Formula & Case & Functional & Remark & Electric quadrupole coupling constant C_Q of the O-17 nucleus [MHz] \\
\hline
amorphous In-Ga oxide (In:Ga = 2:1) & O atom (bonded to 3 In and 1 Ga; 3.07 Å from the defect) at interstitial H (charge -1; as H on metal; nearest metals Ga at 1.8 Å, In at 1.9 Å, Ga at 2.5 Å, Ga at 2.9 Å and Ga at 3.1 Å) & LAK on r2SCAN geometries & such values missed their lab check; a learned potential made the glass; usually not the lowest form at this charge & 4.24 \\